First-principles data

Compound; Symmetry; Case; Functional; Remark; ⁶⁹Ga isotropic hyperfine coupling [MHz]; ⁶⁹Ga anisotropic hyperfine parameter b (A∥ = a + 2b) [MHz]
wurtzite GaN; P63mc; F on N's site next to a vacancy of Ga, charge 0, spin 1/2, about C1 symmetry, nucleus: Ga with 4 N at 1.93 to 1.95 Å, 1.93 Å from the atom with the most spin; HSE06; the isotropic part lacks core polarization; -97.8; 3.74